| crystal | space group | system | theory | result |
|---|---|---|---|---|
| AlCu4Sc5 | P4/mmm | +4.5% [100] uniaxial strain | PBEsol | atomic volume 17.2 Å³ per atom |
| Ni6CoMn | Pmm2 | - | SevenNet-l3i5 (machine-learned potential) | K0 181 GPa |